Computed values

cubic (B1) AlN with 2.08% cation-site Zn and 2.08% anion-site O substitution, stress-free, Al₄₇ZnN₄₇O SQS supercell, one configuration by DFT (LDA) (remark: the same calculation in r2SCAN+rVV10 missed its lab check) → energy relative to the wurtzite phase 205.6 meV per formula unit
substitutional Pt at the Mo site 2.4 Å below the Si-terminated Mo₃Si(110) surface by rev-vdW-DF2 (remark: this method missed its lab check on pure metals) → substitutional formation energy E_form (Pt supplied by solid platinum, Mo removed to solid molybdenum) 0.66 eV, segregation energy relative to the equivalent site 4.1 Å below the surface (negative if this site is favored) -0.43 eV
gas-phase reaction V(OMe)4 + H2O → V(OH)(OMe)3 + MeOH by r2SCAN-D4//PBE0-D3(BJ) (remark: not checked against measurements; the saddle lies below the separated products; the barrier from the reactants' complex may be much higher) → ΔH‡ (298 K), one step, relative to separated reactants 7.1 kJ mol⁻¹
second transition state in the aqueous cleavage of the Si-O bond of SiF3-OSO2OH (a cluster model of SiO2 in sulfuric acid) by OH⁻, 3 further explicit waters, etchant at 1 mol/L, associative path; at this point: H transfer by ωB97M-V/SMD//B3LYP-D4 → Wiberg bond index of the Si–O bond to the leaving group 0.63, charge of the central Si in Knizia's intrinsic atomic orbital scheme 2.03 e, charge of the departing O atom in the intrinsic atomic orbital basis -0.96 e
La₃Nb₂N₆ in I4/mmm, r2SCAN-relaxed structure by r2SCAN + Boltzmann transport with a constant mean free path (remark: this method missed its lab check; so anisotropic that a polycrystal's value can lie far from the mean; numerically unsure, as it hardly conducts in one direction) → ordinary low-field Hall coefficient RH for B ∥ a at 295 K (negative for electrons) -25.3 ×10⁻¹⁰ m³/C, initial slope dρ_H/dB of the ordinary Hall resistivity at 295 K for B ∥ c (negative if electron-like) -10.5 ×10⁻¹⁰ m³/C, ordinary Hall coefficient R0 in the weak-field limit at 295 K, averaged over directions (negative for electron-like carriers) -20.4 ×10⁻¹⁰ m³/C
wurtzite-phase AlN (0001) layer between two grounded Ti-terminated TiN (111) contacts, tFE = 6 cation layers, TiN (rock salt) strained to the FE, abrupt interfaces, single domain by PBEsol with a finer k-mesh on r2SCAN+rVV10 geometries (remark: the same calculation in r2SCAN+rVV10 missed its lab check; the film is so thin that its interfaces distort its middle; sensitive to spin; includes any change in the interface's bonding) → electron barrier with polarization pointing away from the electrode minus that with it pointing toward the electrode -0.23 eV
F-43m InAs containing 5.6×10²⁰ cm⁻³ of Mg_In defects (3.12% of In sites), non-SOC calculation, ordered array of charge-neutral dopants, undoped r2SCAN+rVV10 cell parameters by DFT-r2SCAN (remark: not checked against measurements) → v_doped/v_undoped (band velocity at the Fermi surface, supercell folding corrected) 0.97, spectral weight of the band crossing EF after unfolding 99 %, projection of the band onto Mg atoms at the Fermi surface 0.3 %, site-projected band weight at the Fermi surface (replaced atom, before doping) 0.8 %
the gas-phase reaction Ti(NH2)(OMe)3 → Ti(NH2)(OMe)2 + OMe by CCSD(T)//PBE0-D3(BJ) (remark: not checked against measurements) → bond strength as the dissociation enthalpy at T = 298 K 401.8 kJ mol⁻¹
borophosphosilicate glass with a 3:2:14 molar ratio of boron to phosphorus to silicon (model composition Si₂₈B₆P₄O₇₅), one Kr atom, most stable site in a single supercell, center 3.02 Å from the nearest unperturbed host atom, shortest guest–host distance d(Kr–O) = 3.15 Å by rev-vdW-DF2 on r2SCAN+rVV10 geometries (remark: not checked against measurements; the glass is a bond-switching model) → solution energy (relative to the free gas, negative if bound) -0.16 eV
α-cristobalite SiO₂(101) surface with 4.9 single silanols/nm², etch step (*O)3Si(SH) + HF(g) + H2O(g) → (*O)3SiF + H2O(g) + H2S(g) (HF replacing SH, with H2O as the proton's relay), 1.63 nm² slab model by RPBE//r2SCAN+rVV10 (remark: r2SCAN+rVV10 missed its lab check on barriers) → reaction barrier measured from the adsorbed initial state 1.47 eV, barrier height relative to the separated reactants 0.67 eV, reverse barrier from the adsorbed products 1.95 eV
MoP in P-6m2, free-standing 1.75 nm thick (0001) film, 11 atomic layers, both faces P-terminated by PBEsol on rescaled r2SCAN geometries → density of states at the Fermi level 0.520 states/(eV atom)
interstitial F in amorphous In-Zn oxide (In:Zn = 5:1), at a site where it rests at charge -1 as a fluoride ion, with F bonded to In at 2.12 Å, In at 2.19 Å, In at 2.35 Å, Fermi level at the conduction band minimum, against ½F2 by DD-PBE0 (remark: a learned potential made the glass; not checked against measurements; one site in one model) → formation energy at charge -1 -3.42 eV